Within r2SCAN meta-GGA, a Zn atom (bonded to 4 O; 3.68 Å from the defect) at an O vacancy holding two H (charge 0; as two H on metals; the missing O was bonded to 2 Ga and 2 Zn; nearest metals Ga at 1.9 Å, Zn at 2.3 Å, Zn at 2.7 Å, Zn at 3.0 Å and Ga at 3.0 Å) in amorphous Ga-Zn oxide (Ga:Zn = 1:1) (remark: not checked against measurements; a learned potential made the glass; with the core hole its sign may differ) is found to have an initial-state zinc 1s core-electron binding energy minus its mean value in the film without defects of 0.45 eV and an initial-state chemical shift of the Zn 1s XPS binding energy from the same atom's defect-free value of 0.12 eV. The reaction Si-N + H2O → Si-OH + H-N of one molecule with one Si-N bond in amorphous-phase Si2N2O (at one 1.88 Å bond picked for a low transition state, with the attacked Si bonded to 4 N, and the leaving N to 3 Si at angles of 89° and 156° to the bond) was studied in r²SCAN on r²SCAN+rVV10 geometries (remark: barely checked against measurements; a learned potential made the glass; other bonds change too; probably about 0.2 eV too low, to judge by coupled cluster on molecules), where its TS energy (relative to the isolated molecule and bare glass) equals 0.25 eV and its barrier height from the molecule's lowest-energy configuration adjacent to the bond equals 0.11 eV. Al4 Ba3 Pt4 in Cmcm (r2SCAN structure, axes b < a < c) was studied in r²SCAN with spin–orbit coupling + Boltzmann transport with a constant mean free path (remark: not checked against measurements), where its transverse orbital magnetoresistance Δρ/ρ at Bλ = 100 T nm (averaged over three axes) equals 3.5 %, its transverse orbital magnetoresistance Δρ/ρ at Bλ = 1000 T nm (averaged over three axes) equals 65 %, its orbital Δρ/ρ (B ∥ I, three-axis average, Bℓ = 100 T nm) equals 1.3 % and its orbital Δρ/ρ (B ∥ I, three-axis average, Bℓ = 1000 T nm) equals 19 %. Within scalar-relativistic Hartree-Fock, the Ne–S pair (neutral atoms, isolated) (lowest electronic state found, spin-unrestricted) (remark: unlike r2SCAN's) is found to have a 2M_S at R = 0.15 Å of 0.00, a 2M_S at R = 0.2 Å of 0.00 and a 2M_S at R = 0.25 Å of 0.00. monoclinic (P21/c) HfO2 with Si on 12.5% of the cation sites, with the dopants filling adjacent cation planes in turn, normal to the polar phase's b axis (stress-free, Hf28Si4O64 cell) was studied in HSE06 hybrid DFT (remark: not checked against measurements; the monoclinic phase is strongly distorted), where its minimum pseudocubic lattice parameter equals 5.018 angstrom, its intermediate-length cell edge in the pseudocubic setting equals 5.081 angstrom and its pseudocubic long-axis length equals 5.347 angstrom. the substitution step from [CrO2(OH)2] + H2O2 to [CrO2(O2)(H2O)] + H2O in water (ligand, in any protonation state: peroxide) was studied in r²SCAN-D4/SMD//B3LYP-D4 with 12 explicit outer waters (remark: not checked against measurements, and ωB97M-V/SMD's mean absolute error on binding constants is 1.8 log units; a species often fell apart among outer waters), where its logarithmic equilibrium constant log K at 25 °C equals 7.1. Within r²SCAN+rVV10, the reaction HF(g) → HF(surface, split or whole) on hydroxylated monoclinic HfO2(001) with 7.6 μ-OH per nm², after adsorbing 1.9 HF/nm² (1.05 nm² cell) (remark: not checked against measurements) is found to have a coverage-averaged reaction energy, 0 → this coverage of -1.79 eV and an interval-averaged reaction energy (coverage from 0.9/nm² to the current coverage) of -1.90 eV. Within optB88-vdW//rev-vdW-DF2, AlBrI2 adsorbed on the Al-terminated Al3Ta(110) surface (remark: the same calculation in rev-vdW-DF2 missed its lab check) is found to have an adsorption energy, with more negative values meaning stronger binding of -2.55 eV and a formation energy (reference phases: Al(s), HBr(g), HI(g), H2(g)) of -5.61 eV. the gas-phase silylation Rh(hfac)(CO)2 + Si2H6 → Rh(SiH3)(CO)2 + SiH3OC(CF3)(CHC(CF3)(O)) (hfac: hexafluoroacetylacetonate) was studied in ωB97X-D3(BJ), where its reaction entropy ΔS_r (298 K, 1 bar) equals 47.0 J/(mol K) and its ΔZPE of reaction equals 1.5 kJ/mol. Within optB88-vdW//rev-vdW-DF2, CCHCHCHCC adsorbed on Cu(111) (remark: the same calculation in rev-vdW-DF2 missed its lab check) is found to have a formation energy (reference species: CH4(g), H2(g)) of 9.37 eV. An Os-on-Ga substitution (OsGa) in IGZO (InGaZnO4) in P2/m (with its cations ordered, in its lowest form at each charge) was studied in DD-r²SCAN (remark: the spin is unsure; not checked against measurements), where its double donor level (2+/+) above E_v equals 2.41 eV, its pressure coefficient of the (+2/+1) transition level relative to the valence band maximum equals -19 meV/GPa and its d(E_C − E_T)/dp, +2/+1 level equals 42 meV/GPa. Within DLPNO-CCSD(T)/CBS//B3LYP-D4 plus ωB97M-V/SMD solvation, the HF-assisted [B(OH)3-F]⁻ + H2O reaction (B–F bond cleavage, aqueous) (3 further explicit waters, etchant at 1 mol/L, dissociative path) (remark: this method missed its lab check; the change with temperature is unreliable) is found to have a log10 k (Eyring, per bond, k in s⁻¹, 80 °C, 1 M etchant) of 4.9.